First-principles data

amorphous InGaZnO4 of low density (5.53 g/cm³), O atom (bonded to 1 In, 1 Ga and 1 Zn; to 1 In, 1 Ga and 2 Zn without the defect; 3.10 Å from the defect) at an O vacancy holding one H (charge -1; as H on metal; the missing O was bonded to 1 In and 2 Zn; nearest metals Zn at 1.2 Å, In at 1.9 Å, Zn at 2.1 Å, Ga at 3.1 Å and Zn at 3.7 Å) by HSE06 on r2SCAN geometries (remark: such values missed their lab check; a learned potential made the glass; metals trap two of the electrons, and in HSE06 such forms are almost never as stable as charge +1; includes a lasting rearrangement of the glass) → electric quadrupole coupling constant C_Q of the O-17 nucleus 4.17 MHz